Computed values

[LAK on r2SCAN geometries] low-density non-crystalline InGaZnO4 (mass density 5.53 g/cm³), Ga atom (bonded to 4 O at 1.81 to 1.90 Å), quenched sample no. 6, free of defects (remark: such values missed their lab check; a learned potential made the glass; the sign means little, as η is near 1): quadrupole coupling C_Q of ⁷¹Ga = 20.2 MHz